We ran HSE06 on As substituting for Ga in rhombohedral LaGaO3 [R-3c] (1 in 6) and found that its unit-cell parameter a is 5.583 Å, its length of lattice vector c is 13.44 Å, its average distance from the dopant site to its 6 nearest neighbors is 2.087 Å and its ΔV_atom/V_atom is 2.779 %.
When a (110)-oriented surface of AlAsGaN [Pmn21] (12.6 Å film) is calculated with HSE06, the E_vac − E_VBM is 5.81 eV.